A Fe(i) center in m-HfO2 (charge +2, spin 2, about Ci symmetry, nucleus: Hf with 7 O at 2.04 to 2.24 Å and 1 Fe at 2.54 Å, 2.54 Å from the atom with the most spin, mean of 2 alike) was studied in DFT-HSE06 (remark: hardly checked against measurements for such a metal; the isotropic part lacks core polarization), where its principal component of A(¹⁷⁷Hf) with the smallest absolute value equals -3.78 MHz, its principal component of A(¹⁷⁷Hf) with the second-largest magnitude equals -3.87 MHz and its ¹⁷⁷Hf A-tensor eigenvalue of largest magnitude equals -4.53 MHz.